BiNb9S17 in R3m; optB88-vdW; density of states within about 0.4 eV of the Fermi level: 0.495 states/eV per atom
(001) AlCuNi surface in Cmcm, 3.8 Å thin film; r2SCAN meta-GGA; calculated band gap: 0.00 eV
(100) CoFePt2 surface in I4/mmm, 9.4 Å thin film; r2SCAN meta-GGA; work function: 4.91 eV
(010) AuSbSnTe3 surface in P2_1/m, 8.6 Å thin film; HISS; calculated smallest direct gap: 1.185 eV
B11 CuTi, substitutional Li on the Cu site, 5% Li doping; GGA-PBEsol; density of states within about 0.4 eV of the Fermi level: 0.603 states/eV per atom
C2Si7Sn in Cm, neutral Si vacancy (site 7 of 7), 30 atoms/cell; optB88-vdW; density of states within about 0.4 eV of the Fermi level: 0.108 states/eV per atom
NbScSi in P4/nmm, neutral Nb-on-Sc antisite, 24 atoms/cell; r2SCAN meta-GGA; mean outward shift of the defect site's first shell of neighbours: -0.056 Å; largest shift of a host atom: 0.066 Å
Ti3WIr2 in P4/mmm, (110) surface, 8.8 Å film; PET-OMat-S (machine-learned potential); surface energy: 2.12 J/m²
As2Ge2Mg2PSb in C2; r2SCAN meta-GGA; energy of formation: -0.30 eV per atom
(100) CuSb2U surface in P4/nmm, 4.3 Å thin film; GGA-PBEsol; work function: 4.51 eV
InN3Sc2 in Pmmm, substitutional Al on the In site, 1 out of 4; rev-vdW-DF2 (remark: doubtful: it includes the strain energy of another functional's geometry); substitution energy: -2.87 eV
(10-10) GaIrSc surface in P-62m, 12.1 Å thin film; GGA-PBEsol; work function: 3.65 eV
ZrTiNbSb in I4/mmm; PET-OMat-S (machine-learned potential); transverse speed of sound in a polycrystal: 2.490 km/s; elastic Debye temperature: 307.0 K
Ba3Cl2Er2O5 in I4/mmm, neutral O vacancy (6-fold site), 24 atoms/cell; GGA-PBEsol (remark: doubtful); net spin moment of the cell: 11.38 μB; largest spin moment on one atom: 2.785 μB
KLaSe4Si in P2_1, substitutional Bi on the Si site, 1 out of 4; PET-OMat-S (machine-learned potential); substitution energy: 2.27 eV
Na2Nb2SSe3 in P3m1, neutral Na vacancy (next to 3 S and 3 Se), 32 atoms/cell; GGA-PBEsol; calculated widest gap near the Fermi level: 0.456 eV; calculated gap between filled and empty levels: 0.000 eV
SrMgZnGa2 in I-4m2; PBEsol+D3(BJ); energy of formation: -0.37 eV per atom
WTiSi3C5 in P3m1, neutral Si vacancy (site 3 of 3), 40-atom cell, from the pure elements; r2SCAN+SOC (remark: doubtful: it includes the strain energy of another functional's geometry); defect formation energy: 4.97 eV
Ti3WGeSi7 in P2, neutral Ge-on-Si antisite (site 7 of 7), 36-atom cell, from the pure elements; HSE06 hybrid DFT (remark: doubtful: it includes the strain energy of another functional's geometry); defect formation energy: 0.49 eV
AlI4Tl in P2_1/c, neutral Cu interstitial, 24 atoms/cell; HSE06 hybrid DFT; calculated widest gap near the Fermi level: 2.292 eV; calculated gap between filled and empty levels: 0.707 eV; net spin moment of the cell: 1 μB; largest spin moment on one atom: 0.124 μB
In3Se4 in R-3m, Sb substituting for In (6-fold site), 1 in 12; r2SCAN meta-GGA; density of states within about 0.4 eV of the Fermi level: 0.250 states/eV per atom
Al5As8Ga3 in Pmm2; SCAN; calculated widest gap near the Fermi level: 1.640 eV; calculated gap between filled and empty levels: 1.640 eV
(110) HgLiTe2Tl surface in C2/m, 8.6 Å thin film; N12; calculated band gap: 1.32 eV
(10-10) PtSi2Y3Zn3 surface in P-62m, 11.7 Å thin film; r2SCAN+D3(BJ)-ATM; surface energy: 1.63 J/m²